Calculated properties

Formula; Symmetry; Method; Atomic volume [A^3/atom]
trigonal Y₂PdPt₃In₂; P3m1, #156; DFT (r2SCAN); 20.2